Computed values

Within HSE06, BrClIn2O6 [R3m, no. 160] is found to have an E_f of -0.08 eV/atom. AgRh2 [P-3m1, no. 164] was studied in PET-OMat-S (machine-learned potential), where its E_f equals 0.16 eV/atom. K2CaBr4 [I4/mmm] was studied in HSE06, where its E_f equals -2.04 eV/atom. HfO6Pb2Zr [P4mm, no. 99] was studied in MACE-MPA-0 (machine-learned potential), where its E_f equals -2.65 eV/atom. Al2CoFeIr2Mn2 [P-4m2, no. 115] was studied in PBEsol, where its E_f equals -0.40 eV/atom. Within MACE-MPA-0 (machine-learned potential), Ge2NbO14Sc3Sr3 [P321, no. 150] is found to have an E_f of -3.00 eV/atom. Ag2CdGeSeTe3 [Cm, no. 8] was studied in MACE-MPA-0 (machine-learned potential), where its E_f equals -0.24 eV/atom. Within TM, In2PbRb2Sn [P4mm, no. 99] (remark: doubtful: it includes the strain energy of another functional's geometry) is found to have an E_f of -0.21 eV/atom. Within PET-OMat-S (machine-learned potential), BeMg4S5 [R3m, no. 160] is found to have an E_f of -1.28 eV/atom. In experiments on S2Si (Ibam), the formation enthalpy is -250.6 kJ/mol (298 K). S2Si [Pa-3, no. 205] was studied in HSE06+D3(BJ) (remark: doubtful: it includes the strain energy of another functional's geometry), where its E_f equals -0.41 eV/atom. AsLiSr [P63/mmc, no. 194] was studied in HSE06, where its E_f equals -1.16 eV/atom. Al3As3B5Sb5 [P3m1, no. 156] was studied in LDA, where its E_f equals 0.29 eV/atom. Within AM05, Lu5CSe4 [I4/m] (remark: doubtful: it includes the strain energy of another functional's geometry) is found to have an E_f of -1.43 eV/atom. Within rev-vdW-DF2, Au2F12Sr [P-4m2, no. 115] is found to have an E_f of -1.54 eV/atom. Within PBEsol, ordered PtTe0.75Se1.25 [Pm, no. 6] is found to have an E_f of -0.35 eV/atom. Within PET-MAD-S 1.6+D3(BJ) (machine-learned potential), ordered InTe0.5Se0.5 [P3m1, no. 156] (P3m1 order with 17% unlike pairs) is found to have an E_f of -0.55 eV/atom. Within LDA, Ca2MnBr6 [R-3] (remark: doubtful: it includes the strain energy of another functional's geometry) is found to have an E_f of -1.83 eV/atom. NaZnCoH6 [P312] was studied in SevenNet-0+D3(BJ) (machine-learned potential), where its E_f equals -0.14 eV/atom. Within r²SCAN, InGeP [Cm] is found to have an E_f of 0.14 eV/atom. Within rev-vdW-DF2, S2TaTe2Ti [P3m1, no. 156] is found to have an E_f of -0.91 eV/atom. perovskite GaO3Yb was studied in r²SCAN (remark: doubtful: a missing or small moment may come from starting with too little spin, or none), where its E_f equals -2.64 eV/atom. STeTi [Aem2, no. 39] was studied in r²SCAN (remark: doubtful: it includes the strain energy of another functional's geometry), where its E_f equals -1.17 eV/atom. Within r²SCAN, AuCuBi2O2Se2 [P-4m2] is found to have an E_f of -0.65 eV/atom. BaLa3Te4 [Cmmm, no. 65] was studied in AM05 (remark: doubtful: it includes the strain energy of another functional's geometry), where its E_f equals -1.60 eV/atom.